Computed values

compound & space group & theory & energy separation between the two highest valence bands [eV] \\
\hline
KTlAl$_{2}$Br$_{8}$ & R$\bar{3}$, no. 148 & r2SCAN+rVV10 & 0.00 \\
Tl$_{3}$Pb$_{2}$PaS$_{6}$ & C2/m, no. 12 & r2SCAN+rVV10 & 0.06 \\
LiSrAs & Pnma & DFT-r2SCAN & 0.03 \\
KBaNbS4 & Pnma & r2SCAN+rVV10 & 0.00 \\